Calculated properties

Crystal	Symmetry	Method	Result
Ca2Si9B36C	Cm, #8	r2SCAN	root-mean-square displacement of Ca along one axis at 0 K 0.047 angstrom; root-mean-square displacement of Si along one axis at 0 K 0.044 angstrom; root-mean-square displacement of B along one axis at 0 K 0.052 angstrom; root-mean-square displacement of C along one axis at 0 K 0.048 angstrom
Bi8Te3	R-3m	r2SCAN+rVV10	root-mean-square displacement of Bi along one axis at 0 K 0.038 angstrom; root-mean-square displacement of Te along one axis at 0 K 0.041 angstrom
RhSn2	Cmce, #64	r2SCAN	root-mean-square displacement of Rh along one axis at 0 K 0.037 angstrom; root-mean-square displacement of Sn along one axis at 0 K 0.036 angstrom
AgCuHgSiSe4	I-4, #82	r2SCAN	root-mean-square displacement of Ag along one axis at 0 K 0.055 angstrom; root-mean-square displacement of Cu along one axis at 0 K 0.056 angstrom; root-mean-square displacement of Hg along one axis at 0 K 0.047 angstrom; root-mean-square displacement of Si along one axis at 0 K 0.049 angstrom; root-mean-square displacement of Se along one axis at 0 K 0.045 angstrom
Ca2RhTiO6	P21/c	r2SCAN	root-mean-square displacement of Ca along one axis at 0 K 0.049 angstrom; root-mean-square displacement of Rh along one axis at 0 K 0.028 angstrom; root-mean-square displacement of Ti along one axis at 0 K 0.040 angstrom; root-mean-square displacement of O along one axis at 0 K 0.056 angstrom
matlockite-type SrClF	P4/nmm	r2SCAN	root-mean-square displacement of Sr along one axis at 0 K 0.042 angstrom; root-mean-square displacement of Cl along one axis at 0 K 0.058 angstrom; root-mean-square displacement of F along one axis at 0 K 0.062 angstrom
NaSr2PuO6	P21/c, #14	r2SCAN	root-mean-square displacement of Na along one axis at 0 K 0.061 angstrom; root-mean-square displacement of Sr along one axis at 0 K 0.042 angstrom; root-mean-square displacement of Pu along one axis at 0 K 0.026 angstrom; root-mean-square displacement of O along one axis at 0 K 0.062 angstrom
CuNiFe4O8	C2/m, #12	r2SCAN+U	root-mean-square displacement of Cu along one axis at 0 K 0.039 angstrom; root-mean-square displacement of Ni along one axis at 0 K 0.038 angstrom; root-mean-square displacement of Fe along one axis at 0 K 0.039 angstrom; root-mean-square displacement of O along one axis at 0 K 0.053 angstrom
alpha-Nb2C	Pnma, #62	r2SCAN	root-mean-square displacement of Nb along one axis at 0 K 0.031 angstrom; root-mean-square displacement of C along one axis at 0 K 0.051 angstrom
BiSb2Te3	P-3m1, #164	r2SCAN+rVV10	root-mean-square displacement of Bi along one axis at 0 K 0.039 angstrom; root-mean-square displacement of Sb along one axis at 0 K 0.044 angstrom; root-mean-square displacement of Te along one axis at 0 K 0.041 angstrom
NiP2O6	C2/c, #15	r2SCAN+U	root-mean-square displacement of Ni along one axis at 0 K 0.039 angstrom; root-mean-square displacement of P along one axis at 0 K 0.039 angstrom; root-mean-square displacement of O along one axis at 0 K 0.056 angstrom
Zr4Ni2N	Fd-3m	r2SCAN	root-mean-square displacement of Zr along one axis at 0 K 0.037 angstrom; root-mean-square displacement of Ni along one axis at 0 K 0.051 angstrom; root-mean-square displacement of N along one axis at 0 K 0.052 angstrom
K2TiO3	Cmcm, #63	r2SCAN	root-mean-square displacement of K along one axis at 0 K 0.061 angstrom; root-mean-square displacement of Ti along one axis at 0 K 0.041 angstrom; root-mean-square displacement of O along one axis at 0 K 0.066 angstrom
ordered BeGe0.5Si0.5P2	I-4, #82	r2SCAN	root-mean-square displacement of Be along one axis at 0 K 0.065 angstrom; root-mean-square displacement of Ge along one axis at 0 K 0.038 angstrom; root-mean-square displacement of Si along one axis at 0 K 0.046 angstrom; root-mean-square displacement of P along one axis at 0 K 0.046 angstrom
Zr3GeO	Cmcm, #63	r2SCAN	root-mean-square displacement of Zr along one axis at 0 K 0.034 angstrom; root-mean-square displacement of Ge along one axis at 0 K 0.037 angstrom; root-mean-square displacement of O along one axis at 0 K 0.056 angstrom
CsRb2SiF7	P4/mbm	r2SCAN	root-mean-square displacement of Cs along one axis at 0 K 0.048 angstrom; root-mean-square displacement of Rb along one axis at 0 K 0.052 angstrom; root-mean-square displacement of Si along one axis at 0 K 0.047 angstrom; root-mean-square displacement of F along one axis at 0 K 0.071 angstrom
CrSbSe	P213, #198	r2SCAN	root-mean-square displacement of Cr along one axis at 0 K 0.042 angstrom; root-mean-square displacement of Sb along one axis at 0 K 0.036 angstrom; root-mean-square displacement of Se along one axis at 0 K 0.040 angstrom
Sr2ZnAs2	Cmc21, #36	r2SCAN+rVV10	root-mean-square displacement of Sr along one axis at 0 K 0.044 angstrom; root-mean-square displacement of Zn along one axis at 0 K 0.050 angstrom; root-mean-square displacement of As along one axis at 0 K 0.043 angstrom
FeIr2	Cmcm, #63	r2SCAN	root-mean-square displacement of Fe along one axis at 0 K 0.040 angstrom; root-mean-square displacement of Ir along one axis at 0 K 0.027 angstrom
Sr3Ca3TiS8	R-3m, #166	r2SCAN+rVV10	root-mean-square displacement of Sr along one axis at 0 K 0.042 angstrom; root-mean-square displacement of Ca along one axis at 0 K 0.051 angstrom; root-mean-square displacement of Ti along one axis at 0 K 0.048 angstrom; root-mean-square displacement of S along one axis at 0 K 0.052 angstrom
CuAl2-type FeGe2	-	r2SCAN	root-mean-square displacement of Fe along one axis at 0 K 0.039 angstrom; root-mean-square displacement of Ge along one axis at 0 K 0.041 angstrom
ordered Ge0.25Si0.75O2	P3221, #154	r2SCAN	root-mean-square displacement of Ge along one axis at 0 K 0.037 angstrom; root-mean-square displacement of Si along one axis at 0 K 0.042 angstrom; root-mean-square displacement of O along one axis at 0 K 0.060 angstrom
Y2(CN2)3	R-3c, #167	r2SCAN	root-mean-square displacement of Y along one axis at 0 K 0.039 angstrom; root-mean-square displacement of C along one axis at 0 K 0.060 angstrom; root-mean-square displacement of N along one axis at 0 K 0.068 angstrom
LiUNbO6	P21/c	r2SCAN	root-mean-square displacement of Li along one axis at 0 K 0.096 angstrom; root-mean-square displacement of U along one axis at 0 K 0.027 angstrom; root-mean-square displacement of Nb along one axis at 0 K 0.033 angstrom; root-mean-square displacement of O along one axis at 0 K 0.061 angstrom
Zn4O3S	I-42m, #121	r2SCAN	root-mean-square displacement of Zn along one axis at 0 K 0.044 angstrom; root-mean-square displacement of O along one axis at 0 K 0.055 angstrom; root-mean-square displacement of S along one axis at 0 K 0.048 angstrom
B-Ta2O5	-	r2SCAN	root-mean-square displacement of Ta along one axis at 0 K 0.027 angstrom; root-mean-square displacement of O along one axis at 0 K 0.054 angstrom
NpBr3	P63/m, #176	r2SCAN+rVV10	root-mean-square displacement of Np along one axis at 0 K 0.034 angstrom; root-mean-square displacement of Br along one axis at 0 K 0.046 angstrom
SrSbO2Cl	Cmcm, #63	r2SCAN	root-mean-square displacement of Sr along one axis at 0 K 0.042 angstrom; root-mean-square displacement of Sb along one axis at 0 K 0.035 angstrom; root-mean-square displacement of O along one axis at 0 K 0.057 angstrom; root-mean-square displacement of Cl along one axis at 0 K 0.062 angstrom
double perovskite La2CoIrO6	-	r2SCAN+U	root-mean-square displacement of La along one axis at 0 K 0.034 angstrom; root-mean-square displacement of Co along one axis at 0 K 0.040 angstrom; root-mean-square displacement of Ir along one axis at 0 K 0.026 angstrom; root-mean-square displacement of O along one axis at 0 K 0.058 angstrom
Hf3BN2	Immm, #71	r2SCAN	root-mean-square displacement of Hf along one axis at 0 K 0.027 angstrom; root-mean-square displacement of B along one axis at 0 K 0.051 angstrom; root-mean-square displacement of N along one axis at 0 K 0.051 angstrom
MgFeScO4	Imma	r2SCAN+U	root-mean-square displacement of Mg along one axis at 0 K 0.049 angstrom; root-mean-square displacement of Fe along one axis at 0 K 0.038 angstrom; root-mean-square displacement of Sc along one axis at 0 K 0.040 angstrom; root-mean-square displacement of O along one axis at 0 K 0.053 angstrom
RbBaPO4	Pnma, #62	r2SCAN	root-mean-square displacement of Rb along one axis at 0 K 0.047 angstrom; root-mean-square displacement of Ba along one axis at 0 K 0.038 angstrom; root-mean-square displacement of P along one axis at 0 K 0.043 angstrom; root-mean-square displacement of O along one axis at 0 K 0.064 angstrom